Calculated properties

PBEsol run on A15 Mo3Os (Pm-3n, no. 223) finished: density of states within about 0.2 eV of the Fermi level = 1.012 states/eV per atom
PBE run on InAlSb2 (P-4m2, no. 115) finished: volume = 32.9 Å³/atom
PET-OMAD-S (machine-learned potential) run on ZrTi3N4 (I4/mmm, no. 139) finished: energy relative to the P4/mmm order = 5.255 meV/atom
GLLB-SC run on YScAlN3 (Imm2, no. 44) finished: calculated band gap = 2.07 eV
LDA run on SnPbHf2O6 (Amm2, no. 38), +1% (010) biaxial strain finished: volume = 13.9 Å³/atom
PBE run on Sc5AlIn2N8 (P2), -2.25% biaxial strain in the (001) plane finished: hole mass (harmonic mean over directions) = 0.520 m_e
PBEsol run on GeSi2O6 (C2, no. 5), uniaxial strain ∥ [001]: +1.6% finished: electron effective mass = 0.53 m_e
MACE-MPA-0 (machine-learned potential) run on Li2TaSbO6 (R3, no. 146), +3% [0001]/[11-20] shear strain finished: energy relative to the unstrained cell = 3.332 meV/atom, shear stress = 3.284 GPa